First-principles data

Within r²SCAN, the (121) surface of CaSnO3 (space group Pnma) is found to have a surface energy of 1.45 J/m².
The (100) surface plane of cubic ZnBe3Te4 (space group P-43m, No. 215) was studied in r2SCAN+rVV10, where its surface energy equals 0.76 J/m².
Within r²SCAN, the (102) surface of Bi4MnFe3O12 (space group P1) is found to have a surface energy of 0.76 J/m².
Within r²SCAN, the (110) surface plane of cubic Mn17Fe12 (space group I-43m, No. 217) is found to have a surface energy of 1.72 J/m².
Within r2SCAN+rVV10, the (13-1) surface plane of monoclinic HgSbP (space group C2, No. 5) (remark: perhaps lowered by a distortion) is found to have a surface energy of 0.48 J/m².
The (110) surface of Fe6Ga2B (space group Fm-3m) was studied in r²SCAN, where its surface energy equals 2.04 J/m².
Within r²SCAN, the (010) surface of K2NaH2IO6·4H2O (space group P-1) is found to have a surface energy of 0.32 J/m².
Within r²SCAN, the (120) surface plane of tetragonal CaCr4C4 (space group I4/m, No. 87) is found to have a surface energy of 1.83 J/m².
The (130) surface plane of orthorhombic Mn3Fe5 (space group Cmmm, No. 65) was studied in r²SCAN, where its surface energy equals 2.19 J/m².
Within r²SCAN, the (001) surface plane of monoclinic LiPH2Se2 (space group C2/m, No. 12) is found to have a surface energy of 0.05 J/m².
Within r2SCAN+rVV10, the (211) surface plane of tetragonal In2GeSe (space group I-42d, No. 122) is found to have a surface energy of 0.65 J/m².
Within r²SCAN, the (011) surface of Rh2InSi (space group Pnma) is found to have a surface energy of 1.11 J/m².